RbMgN3O6 (R3, rhombohedral) / TASK (remark: doubtful) / directionally averaged hole effective mass (harmonic mean) 3.848 m₀
Hg4Se3Te (Amm2, orthorhombic) / SevenNet-l3i5+D3(BJ) (machine-learned potential) / cell volume per atom 31.1 Å^3/atom
TlAsSe2 (R3m), on the lattice of TlAsTe2 / LDA (remark: without LO-TO splitting) / highest Γ-point phonon frequency 184 cm⁻¹
w-BN (P6_3mc, hexagonal), strained +0.75% in shear between [11-20] and [1-100] / PET-OMat-S (machine-learned potential) / elastic strain energy 0.379 meV/atom / shear stress τ 2.782 GPa
Cu4SO3 (I-42m, tetragonal) / r²SCAN+D4 / DOS within ~0.4 eV of EF 0.501 states/eV per atom / enthalpy of mixing ΔH_mix from the P42/mmc end members CuO and CuS 73.15 meV/atom
chalcopyrite ZnSiAs2, at 6 GPa / LDA / calculated bandgap 0.89 eV; vs observed: ZnSiAs2 (chalcopyrite, I-42d) at ambient pressure: band gap = 1.7 eV (298 K)
InGa3Sb2As2 (R3m) / r²SCAN / crystal density 5.464 g/cm^3 / mean nearest-neighbour (NN) spacing 2.532 angstrom / lattice parameter along the a axis 4.255 angstrom / c 41.71 angstrom / average Sb-site bond length (4 nearest neighbors) 2.654 angstrom
C15 HfV2 (Fd-3m) / PET-OMat-S (machine-learned potential) / lowest optical phonon frequency at Γ (imaginary shown as negative) 61.33 cm⁻¹
SnGe (P3m1, trigonal), at 4.5 GPa / GFN1-xTB (tight binding) / cell volume per atom 26.7 Å^3/atom
Ga2AlP3 (C222, orthorhombic), keeping the Ga2AlAs3 lattice / r²SCAN / mean nearest-neighbour (NN) spacing 2.454 angstrom / average P-site bond length (4 nearest neighbors) 2.456 angstrom
Ca2O2Cl3 (C2/m, monoclinic), uniaxial [100] strain of -2% / MACE-MPA-0 (machine-learned potential) (remark: doubtful: it relaxed to a cell whose proportions differ from the given one's by over 8%) / lowest optical phonon frequency at Γ (imaginary shown as negative) 82.78 cm⁻¹
Ba2PtCuSb2 (P-6m2, hexagonal) / PET-OMAD-S (machine-learned potential) / elastic constant C44 23.69 GPa / Voigt-Reuss-Hill Poisson ratio ν_VRH 0.312 / polycrystalline longitudinal elastic wave velocity vl 3.364 km s⁻¹ / polycrystalline transverse sound velocity 1.758 km s⁻¹ / Debye temperature from elastic wave velocities 191.5 K